Calculated properties

PBEsol on HSE06 geometries predicts that the indium–vacancy pair (V_Si–In_Si) in diamond cubic Si (charge 0, spin 1/2, about C2h symmetry, nucleus: Si with 3 Si at 2.35 to 2.38 Å and 1 In at 2.86 Å, with the most spin, mean of 2 alike) (remark: sensitive to the k-mesh) has a net spin on the atom (in its Voronoi cell) of 0.142 electrons.
r²SCAN on HSE06 geometries gives P on Si's site next to interstitial C in 4H-SiC (P63mc) (4H polytype, charge 0, spin 1/2, on the hexagonal site of Si, about Cs symmetry, nucleus: Si with 5 C at 1.86 to 2.21 Å, 2.21 Å from the atom with the most spin, mean of 2 alike) a net spin on the atom (in its Voronoi cell) of 0.031 electrons.